{"compound": "F at the coincidence interface of Al(111) with Ti-terminated TiN(111)", "system": "most stable site, one solute atom per 0.90 nm², matched at 13:12 surface cells, rotated by 16.1°, TiN strained by -1.7% and -1.7%", "method": "DFT-r2SCAN", "remark": "an idealized interface, with no sites tried inside the TiN", "closest F-Al separation at the solute atom [Å]": 1.72, "magnetic moment of the F solute (Hirshfeld) [μ_B]": 0.00, "volume of the Voronoi polyhedron around the F solute [Å³]": 16.9}